First-principles data

F<sub>6</sub>GeLiRb (space group P312, No. 149), +3% (11-20) biaxial strain
functional: DFT-PBEsol
median of the energy distribution of optical transitions: 15.14 eV
strain energy E<sub>s</sub>: 2.841 meV atom⁻¹
average in-plane normal stress (+ tensile, − compressive): 1.341 GPa

InSeCl (indium selenochloride) (space group Pmmn, No. 59)
functional: rev-vdW-DF2
median of the energy distribution of optical transitions: 4.518 eV